Calculated properties

HSE06 predicts that Mg2HfAl (space group P4/mmm, no. 123) has a bulk elastic modulus of 76 GPa.

v2-sregTM gives TiMnAs (space group P-62m, no. 189) (uud state) (remark: doubtful: the average over energy may be far from the value at the Fermi level itself, and can even change the other way) an electronic DOS in a window of about ±0.2 eV centered on the Fermi energy of 0.571 states/eV per atom.